As2Se3 (amorphous), reaction As-As + H2O → As-OH + H-As of one molecule with one As-As bond, lowest among the bonds of this kind examined by rev-vdW-DF2 on r2SCAN+rVV10 geometries (remark: the same calculation in r2SCAN+rVV10 missed its lab check on reaction energies; a learned potential made the glass) => reaction energy ΔE referenced to the isolated molecule and the bare glass, negative if favorable 0.38 eV